Computed values

| Crystal | Space group | System | Method | Remark | Result |
|---|---|---|---|---|---|
| α-Al2O3 | R-3c | Si on Al's site next to Zr on Al's site, charge -1, spin 1/2, about C1 symmetry, nucleus: O with 4 Al at 1.88 to 1.97 Å, 3.42 Å from the atom with the most spin | HSE06 | this charge is never the stable one | p-projected spin magnetization within the atom's PAW sphere 0.005 electrons |
| amorphous Ga-Zn oxide (Ga:Zn = 1:5) | - | Zn atom (bonded to 5 O; to 4 O without the defect; 3.35 Å from the defect) at an O vacancy (charge +2; the missing O was bonded to 4 Zn; nearest metals Zn at 1.6 Å, Zn at 1.9 Å, Zn at 2.2 Å, Zn at 2.5 Å and Zn at 3.1 Å) | r2SCAN | such values missed their lab check; a learned potential made the glass; includes a lasting rearrangement of the glass; the sign means little, as η is near 1 | zinc-67 quadrupolar coupling C_Q 19.9 MHz; ηQ 0.93 |
| hydroxylated α-cristobalite SiO2(101) (single silanols, 4.9 OH/nm²) | - | reaction O-InMe2* + glycol → O-InMe(OCH2CH2OH)* + CH4 (co-reactant's ligand exchange; following O-H* + InMe3 → O-InMe2* + CH4; the grafted In is bonded to one O and one OH of the surface), in-plane supercell area of 1.63 nm² | rev-vdW-DF2//r²SCAN+rVV10 | r2SCAN+rVV10 missed its lab check on barriers | ΔE‡ relative to the adsorbed reactants 1.15 eV; barrier height measured from the separated reactants 0.03 eV; reverse barrier from the adsorbed products 1.15 eV |
| amorphous In-Ga-Zn oxide (In:Ga:Zn = 3:2:1) | - | O atom (bonded to 1 In, 1 Ga and 1 Zn; 3.60 Å from the defect) at interstitial H (charge -1; as a hydroxyl; nearest metals Ga at 2.4 Å, In at 2.5 Å, In at 2.8 Å, In at 3.0 Å and In at 3.6 Å) | r2SCAN | not checked against measurements; a learned potential made the glass; it may ionize in a larger cell; metals trap two of the electrons, and in HSE06 such forms are almost never as stable as charge +1; without the cell's charged background, about 0.2 eV higher per unit of positive charge; with the core hole its sign may differ | initial-state O 1s core-level binding energy shift relative to the O average in the defect-free film 0.11 eV; initial-state oxygen 1s core-electron binding energy minus that of the same atom without the defect 0.10 eV |
| a-In-Zn-O (cation ratio In:Zn = 1:2) | - | O atom (bonded to 2 In and 2 Zn; 3.89 Å from the defect) at an O vacancy holding two H (charge +2; as one H on metal and a hydroxyl; the missing O was bonded to 1 In and 3 Zn; nearest metals Zn at 1.7 Å, In at 1.9 Å, Zn at 2.2 Å, Zn at 2.7 Å and In at 3.3 Å) | r2SCAN | such values missed their lab check; a learned potential made the glass | NQCC C_Q for ¹⁷O -3.08 MHz; ηQ 0.46 |
| isolated Sb adatom at the B-type step (triangular microfacet) on Hf(0001) | - | - | transition-state theory on r²SCAN+rVV10 with PBEsol's prefactor | this method missed its lab check on barriers; the slab's magnetism may be an artefact; only a scale, as the barrier is under 3 kT | Γ_hop per path on the terrace at 100 °C 1e+11 s⁻¹; Γ_hop per path on the terrace at 250 °C 2.3e+11 s⁻¹; Γ_hop per path on the terrace at 400 °C 3.6e+11 s⁻¹ |
| otherwise adsorbate-free AlAs(110) | - | reaction H* + H* → H2(g) (recombinative desorption) at two bonded surface atoms (Al-H and As-H), in-plane supercell area of 1.36 nm² | HSE06-D3(BJ)//r²SCAN+rVV10 | not checked against measurements | E(separated products) − E(initial state) 0.29 eV; E_adsorbed products − E_reactants, before desorption 0.14 eV; desorption energy of the gas-phase product 0.15 eV |
| P adatom on Pd(111) | - | - | PBEsol | not checked against measurements | adsorption energy relative to the free atom (negative = bound) -5.991 eV |
| bare NiSi(010), in the setting Pnma, whose b is the shortest axis | - | N atom (bonded to 2 C and Si, and to Si of the surface) of intact adsorbed SiH3(NEt2), coverage 0.89 per nm² | r²SCAN+rVV10 | the thin slab distorts; the surface is metastable, as it has a lower form | shortest N-C bond distance 1.50 Å; longest N–C bond length 1.51 Å; interatomic distance between bonded N and Si atoms 1.87 Å; adsorbate–substrate bond distance d(N–Si) 1.96 Å; height z (z = 0 at the top heavy atom of the adsorbate-free surface) 2.0 Å |
| Ge on Si's site near the interface of SiO2 on Si0.75Ge0.25(001) strained to Si | - | 3.0 Å into the amorphous SiO2 from interface 1, at a site bonded to 4 O, Fermi level at the VBM of Si0.75Ge0.25, against Ge and Si | r2SCAN | one site in one model; not checked against measurements | formation energy (q = 0) 3.84 eV |
| (0001)-oriented hexagonal La2O3 with a hydroxylated surface carrying 10.0 OH sites per nm² | - | Ta atom (in C6H18N3Ta; bonded to 3 N, and to 3 O of the surface) of the adsorbed product of the step O-H* + O-Ta(NMe2)4* → (O)2Ta(NMe2)3* + HNMe2 (earlier: Ta(NMe2)5 binds at O-H and loses NMe2 as HNMe2), adsorbate coverage of 0.83 per nm² | r²SCAN on r²SCAN+rVV10 geometries | one of several forms of this termination; the surface is metastable, as it has a lower form; the product may have lower forms | Bader charge on Ta in the ground state 2.74 e |
| amorphous InGaZnO_x (In/Ga/Zn molar ratio 1/3/6) | - | O atom (bonded to 2 Ga and 1 Zn; 2.81 Å from the defect) at an O vacancy (charge +2; the missing O was bonded to 2 Ga and 2 Zn; nearest metals Zn at 2.1 Å, Ga at 2.5 Å, Zn at 2.5 Å, Ga at 3.3 Å and Ga at 3.3 Å) | r2SCAN | such values missed their lab check; a learned potential made the glass; includes a lasting rearrangement of the glass | NQCC C_Q for ¹⁷O 4.66 MHz; ηQ 0.54 |